DFT (r2SCAN) run on La6FeSn2 (space group Fm-3m) finished: nearest neighbours (La–Fe) = 2.60 Å, nearest neighbours (La–Sn) = 3.66 Å
DFT (r2SCAN) run on La2MgSn2 (space group P4/mbm) finished: nearest neighbours (Sn–Sn) = 2.88 Å, nearest neighbours (Mg–Sn) = 3.14 Å, nearest neighbours (La–Sn) = 3.26 Å
r2SCAN+U run on HTB-FeF3 (space group Cmcm) finished: nearest neighbours (Fe–F) = 1.93 Å
DFT (r2SCAN) run on La6Rh3Te (space group P21/m) finished: nearest neighbours (La–Rh) = 2.75 Å, nearest neighbours (La–Te) = 3.37 Å
DFT (r2SCAN) run on La2Zr3Ge4 (space group P2_1/c) finished: nearest neighbours (Zr–Ge) = 2.76 Å, nearest neighbours (La–Ge) = 3.04 Å
r2SCAN+U run on CrSnO2 (space group R-3m) finished: nearest neighbours (Cr–O) = 2.02 Å, nearest neighbours (Sn–O) = 2.29 Å
r2SCAN+rVV10 run on CrTaSe5 (space group P21/m) finished: nearest neighbours (Se–Se) = 2.40 Å, nearest neighbours (Cr–Se) = 2.47 Å, nearest neighbours (Ta–Se) = 2.63 Å
DFT (r2SCAN) run on GdCdSbO (space group P4/nmm) finished: nearest neighbours (Gd–O) = 2.34 Å, nearest neighbours (Cd–Sb) = 2.90 Å
DFT (r2SCAN) run on Ba5Ga6O14 (space group Cmc2_1) finished: nearest neighbours (Ga–O) = 1.79 Å, nearest neighbours (Ba–O) = 2.53 Å
r2SCAN+U run on Mn3O5(OH) (space group Cm) finished: nearest neighbours (O–H) = 0.98 Å, nearest neighbours (Mn–O) = 1.83 Å
DFT (r2SCAN) run on Na4Sn3S8 (space group C2/c) finished: nearest neighbours (Sn–S) = 2.36 Å, nearest neighbours (Na–S) = 2.75 Å
DFT (r2SCAN) run on Heusler Ni2ZrSn finished: nearest neighbours (Ni–Sn) = 2.71 Å, nearest neighbours (Ni–Zr) = 2.71 Å
r2SCAN+rVV10 run on Sr2LaZn2As4 (space group C2/m) finished: nearest neighbours (Zn–As) = 2.55 Å, nearest neighbours (La–As) = 3.02 Å, nearest neighbours (Sr–As) = 3.18 Å
DFT (r2SCAN) run on Rb2HfO2(OH)2 (space group C2/m) finished: nearest neighbours (O–H) = 0.97 Å, nearest neighbours (Hf–O) = 2.09 Å, nearest neighbours (Rb–O) = 2.93 Å
r2SCAN+U run on MgCrF6 (space group R-3) finished: nearest neighbours (Cr–F) = 1.83 Å, nearest neighbours (Mg–F) = 1.98 Å
r2SCAN+rVV10 run on Tl2CuMgCl5 (space group Cmc2_1) finished: nearest neighbours (Cu–Cl) = 2.21 Å, nearest neighbours (Mg–Cl) = 2.46 Å, nearest neighbours (Tl–Cl) = 3.06 Å
r2SCAN+rVV10 run on Ag3SnSe2S2 (space group C2) finished: nearest neighbours (Sn–S) = 2.43 Å, nearest neighbours (Ag–S) = 2.48 Å, nearest neighbours (Sn–Se) = 2.55 Å
DFT (r2SCAN) run on Sc2BiS (space group R3m) finished: nearest neighbours (Sc–S) = 2.58 Å, nearest neighbours (Sc–Bi) = 3.01 Å
DFT (r2SCAN) run on In2Ga6Al (space group Cmmm) finished: nearest neighbours (Ga–Ga) = 2.48 Å, nearest neighbours (Ga–Al) = 2.66 Å, nearest neighbours (In–Ga) = 2.94 Å
DFT (r2SCAN) run on Ti3PtN (space group R-3c) finished: nearest neighbours (Ti–N) = 2.06 Å, nearest neighbours (Ti–Pt) = 2.62 Å
DFT (r2SCAN) run on Cs3Sr2F7 (space group I4/mmm) finished: nearest neighbours (Sr–F) = 2.38 Å, nearest neighbours (Cs–F) = 2.85 Å
DFT (r2SCAN) run on Cr2MnRh6 (space group C2/m) finished: nearest neighbours (Cr–Rh) = 2.63 Å, nearest neighbours (Mn–Rh) = 2.64 Å, nearest neighbours (Rh–Rh) = 2.64 Å
r2SCAN+rVV10 run on CeBr3Cl (space group Imma) finished: nearest neighbours (Ce–Br) = 2.67 Å, nearest neighbours (Ce–Cl) = 2.72 Å
r2SCAN+rVV10 run on TlTaPS5 (space group C2/m) finished: nearest neighbours (P–S) = 1.98 Å, nearest neighbours (Ta–S) = 2.35 Å, nearest neighbours (Tl–S) = 3.18 Å